{"compound": "Ca3Hf2Se7", "space_group": "I4/mmm", "method": "r2SCAN", "ΔEf [eV/atom]": -1.6}
{"compound": "VPt", "space_group": "P4/nmm", "method": "r2SCAN", "ΔEf [eV/atom]": -0.5}
{"compound": "InN", "space_group": "P42/mnm", "method": "AM05", "ΔEf [eV/atom]": 0.0, "lab value": "InN (P63mc): formation enthalpy = -4.8 kcal/mol (298 K)"}
{"compound": "Ta7Ni", "space_group": "I4/mmm", "method": "HSE06", "remark": "doubtful: it includes the strain energy of another functional's geometry", "ΔEf [eV/atom]": 0.0}
{"compound": "ordered Sr0.5Ca1.5RhAgN", "space_group": "Fmmm", "method": "OFR2", "remark": "doubtful: it includes the strain energy of another functional's geometry", "ΔEf [eV/atom]": -0.6}
{"compound": "MgInB4", "space_group": "P6/mmm", "method": "PET-MAD-S 1.6 (machine-learned potential)", "remark": "doubtful: it relaxed to a cell whose proportions differ from the given one's by over 8%", "ΔEf [eV/atom]": 0.1}
{"compound": "LaErCu2Si2", "space_group": "P-3m1", "method": "PBEsol", "ΔEf [eV/atom]": -0.6}
{"compound": "ordered AlP0.5As0.5", "space_group": "R-3m", "method": "r2SCAN+D3(BJ)", "remark": "doubtful: it includes the strain energy of another functional's geometry", "ΔEf [eV/atom]": -0.3}